Compound, Symmetry, Case, Functional, Energy of substitution [eV]
ordered Ga0.25Al0.75P0.25As0.75, Pmm2, "substitutional indium impurity at the gallium site (In_{Ga}), substituted fraction x = 1/4", PET-MAD-S 1.6+D3(BJ) (machine-learned potential), 0.2